Within DFT-LDA, lanthanum oxide chloride [No. 129] is found to have a lowest optical phonon at the zone centre (negative if imaginary) of 124.7 cm⁻¹, a mean electronic relative permittivity of 4.556, a long-wavelength refractive index (mean over directions) of 2.135 and a birefringence (extraordinary less ordinary index) of -0.043.